First-principles data

| Compound | Symmetry | Case | Theory | E_form [eV per atom] | experimental value |
|---|---|---|---|---|---|
| BaNiO3 | P63cm | ISPIN = 1 | DFT-r2SCAN | -2.0 | - |
| NdGeF | Cmcm | - | DFT-r2SCAN | -2.4 | - |
| Ca2RhAl3 | P63/mmc | - | DFT-r2SCAN | -0.6 | - |
| Al2S3 | R-3m | - | HSE06+D3 | -1.2 | Al2S3 (P61): formation enthalpy = -724 kJ/mol (single crystal, 298 K) |
| SrSi2O5 | Cmce | - | DFT-r2SCAN | -3.1 | - |
| BaMg2Sb2 | P-3m1 | - | r2SCAN+rVV10 | -1.0 | - |
| hexagonal GeSb4Te7 | P-3m1 | - | optB86b-vdW | -0.1 | formation enthalpy = -135.32 kJ/mol, or -0.11687 eV/atom (layered tetradymite-like, 298 K, silver-saturated, extrapolated from 455-505 K, EMF of galvanic cells) |
| NiGaCrO4 | P4122 | - | r2SCAN+U | -2.0 | - |
| Y4SiTe3 | Cmmm | - | DFT-r2SCAN | -1.5 | - |
| SbF3 | Ama2 | - | r2SCAN+D4 | -2.5 | formation enthalpy = -915.5 kJ/mol (orthorhombic, 298 K) |
| Ti4VGe3 | P6322 | - | DFT-r2SCAN | -0.7 | - |
| U2Fe3Si | P63/mmc | - | DFT-PBEsol | -0.4 | - |